| crystal | space group | system | method | remark | result |
|---|---|---|---|---|---|
| monoclinic K2ThSnS4 | P2/m, No. 10 | - | PET-MAD-S 1.6+D3(BJ) (machine-learned potential) | - | GH 26.96 GPa; E_VRH 65.97 GPa; Γ-point frequency of the computational cell's topmost phonon branch 300.1 cm^-1; Poisson's ratio (Hill) 0.223; vL (polycrystal) 4.237 km s⁻¹; polycrystalline transverse sound velocity 2.529 km s⁻¹ |
| Ba2RhNbO6 | Fm-3m | - | PBEsol | - | bulk modulus B 182 GPa |
| MgHg5SSe5 | Cm | - | SevenNet-0 (machine-learned potential) | - | heat of formation -0.3 eV per atom |
| tetragonal Ag2LaPtGa | I4mm, No. 107 | - | r2SCAN | - | heat of formation -0.6 eV per atom |
| monoclinic KTl2TaO4 | Cm, No. 8 | -1.5% biaxial strain in the (001) plane, other dimensions held | PBEsol | - | E_strained − E_unstrained 1.805 meV atom⁻¹; mean in-plane stress (negative in compression) -0.956 GPa |
| tetragonal SrYRu2Ge2 | P4mm, No. 99 | - | PET-OMAD-S (machine-learned potential) | - | lowest Γ-point phonon frequency excluding acoustic modes (imaginary reported as negative) 111.7 cm^-1 |
| monoclinic Ag2LaYSe4 | P2/m, No. 10 | - | r2SCAN+D3(BJ) | doubtful: it includes the strain energy of another functional's geometry | heat of formation -1.4 eV per atom |
| tetragonal Ta2Ge3 | I4/mmm, No. 139 | - | PBEsol | - | average volume per atom 16 Å^3/atom |